Calculated properties

Crystal; Symmetry; Theory; Calculated band gap [eV]
triclinic Ti₂MgBi₂PbO₉; P1, triclinic; HSEsol; 3.25